{"formula": "Pd3Bi2S2", "sg": "C2/m", "xc": "r²SCAN", "mass density [g/cc]": 8.91, "energy relative to competing phases [meV per atom]": 11, "cohesive energy of the solid [eV/atom]": 3.63, "DOS at EF [per eV per atom]": 0.29}
{"formula": "LiSmSe2", "sg": "P3m1", "case": "temperature: 300, carriers: holes, doping: 19", "xc": "perturbation theory (PBEsol)", "electronic dielectric constant supplied to AMSET": 6.2}
{"formula": "Cu7Al2Sn", "sg": "Amm2", "xc": "r²SCAN", "intrinsic resistivity at 300 K [μΩ cm]": 6.0}
{"formula": "CsAuSe3", "sg": "C2/c", "xc": "r2SCAN+rVV10", "mass density [g/cc]": 6.06, "energy relative to competing phases [meV per atom]": 7, "cohesive energy of the solid [eV/atom]": 3.10}